{"compound": "C", "space_group": "Fd-3m, cubic", "system": "Cl(C), charge state +1", "method": "PBEsol", "remark": "from a small supercell, whose images affect the defect strongly", "radial distance R of the 3 nearest C atoms from Cl [Å]": 1.74, "4th shortest Cl–C interatomic distance [Å]": 2.01}